Simulation summary

r2SCAN ΔSCF on r2SCAN+rVV10 geometries predicts that a Si atom (in C6H16NSi; bonded to 2 H and N, and to 3 Mo of the surface) of reacted SiH3(NiPr2) (split into C6H16NSi (on Mo) and H (on Mo)) on bare (110)-oriented molybdenum surface (surface coverage 0.89 nm⁻²) (remark: its lab check passed, but had no case like this; other products may be lower) has a core-level Si 2p3/2 binding energy (from the Fermi level, calibrated to one measured line) of 99.93 eV.
r2SCAN gives the nitrogen-aluminum pair (N$_\text{O}$–Al$_\text{Ga}$) in indium gallium zinc oxide (P2/m, #10) (Ga and Zn ordered in rows, charge +2, C1 but nearly Cs symmetry, local vibrational mode: the 3rd highest of 4 found about its light atoms, shared by the defect's Al and N) (remark: the defect has a further local mode, which wasn't calculated) a share of the mode's kinetic energy (on the defect's N) of 0.42, a share of the mode's kinetic energy (on the defect's Al) of 0.33, a share of the mode's kinetic energy (on an O 1.76 Å from the defect's Al, the higher in share of 2 such) of 0.10 and a share of the mode's kinetic energy (on an O 1.76 Å from the defect's Al, the lower in share of 2 such) of 0.08.
rev-vdW-DF2 gives Ru(CO)3 adsorbed on Ru(0001) (remark: this method missed its lab check) a formation energy (against Ru(s), CH4(g), H2O(g) and H2(g)) of 3.63 eV.
optB88-vdW//rev-vdW-DF2 gives CH$_3$CCC(CH$_3$)O on Co/Si-terminated CoSi$_2$(110) (remark: the same calculation in rev-vdW-DF2 missed its lab check on binding energies) a harmonic free energy of adsorption at 10 Pa (200 °C) of -1.52 eV, a harmonic free energy of adsorption at 10 Pa (300 °C) of -1.20 eV and a harmonic free energy of adsorption at 10 Pa (400 °C) of -0.88 eV.
transition-state theory on HSE06-D3(BJ)//r2SCAN+rVV10 gives the reaction [C2H3O2]* + Hf(NMe2)4 → NMe2* + [C2H3O2]Hf(NMe2)3 (Hf(NMe2)4 = tetrakis(dimethylamido)hafnium) at a full inhibitor layer of acetic acid (bound by AcOH + OH* → C2H3O2* + H2O; 0.7 per nm²) on methylated amorphous SiO$_2$ as a model for SiOCH, with 2.8 Si–CH$_3$ nm⁻² and 1.4 OH nm⁻² (surface cell area 1.45 nm², p = 10 Pa) (remark: not checked against measurements; a higher saddle may lie on the way; an unconfirmed saddle; one patch of a glass that a learned potential made; the by-product is still bonded; the slab may have a lower form; with estimated vibrations) a log10 of the net rate per site in s⁻¹, ignoring competing reactions (150 °C) of -10.9, a log10 of the net rate per site in s⁻¹, ignoring competing reactions (250 °C) of -9.8 and a log10 of the net rate per site in s⁻¹, ignoring competing reactions (350 °C) of -9.1.
transition-state theory on r2SCAN+rVV10 gives the reaction MeSO3H → CH3SO3* + H* (MeSO3H = methanesulfonic acid) on amorphous Si3N4 with 4.3 NH2 and 4.3 NH per nm² (1.16 nm² cell, gas at 10 Pa) (remark: this method missed its lab check on sticking probabilities; its edge-sharing tetrahedra may be unusually reactive; no saddle was found; one patch of a glass that a learned potential made; the product can fall back, so it assumes a further step that takes 1 s; the slab has a lower form) a log10 of the net rate per site in s⁻¹, ignoring competing reactions (150 °C) of 4.4, a log10 of the net rate per site in s⁻¹, ignoring competing reactions (250 °C) of 3.3, a log10 of the net rate per site in s⁻¹, ignoring competing reactions (350 °C) of 0.6 and a log10 of the net rate per site in s⁻¹, ignoring competing reactions (450 °C) of -1.4.
RPBE-D3//r2SCAN+rVV10 predicts that COS on hydroxylated α-Al$_2$O$_3$(0001) with 15.3 bridging OH per nm² (adsorbed as the whole molecule, 0.73 per square nanometre) (remark: not checked against measurements) has an adsorption energy (negative if bound) of -0.35 eV.
optB88-vdW//r2SCAN+rVV10 predicts that the reaction Ti(NMe2)4 → Ti(NMe2)3* + NMe2* (Ti(NMe2)4 = tetrakis(dimethylamido)titanium) on a-HfO$_2$ (6.7 OH/nm²) (surface cell area 1.19 nm²) (remark: not checked against measurements; one patch of a glass that a learned potential made) has a reaction energy (from the separated reactants to the adsorbed products) of -0.74 eV.
r2SCAN+rVV10 gives silicon substituting for aluminum at the 180-degree domain wall on (10-10) in wurtzite AlN (zigzag IDB*, ε$_{xx}$ = ε$_{yy}$ = -2% with z along the polar axis, charge q = +1, 1 defect per 92 Å² of domain wall) (remark: not checked against measurements; uncorrected for its images' field, which can attract the wall) a binding energy to the wall (positive if they attract) of 0.111 eV and a size of its energy difference between the two domains of 0.000 eV.
PBEsol on HSE06 geometries predicts that the nitrogen-carbon pair (N$_\text{i}$–C$_\text{Si}$) in diamond cubic elemental silicon (charge 0, spin 1/2, about C1 symmetry, nucleus: Si with 1 N at 1.73 Å, 1 C at 1.91 Å and 1 Si at 2.37 Å, with the most spin) has a net spin on the atom (in its Voronoi cell) of 0.305 electrons.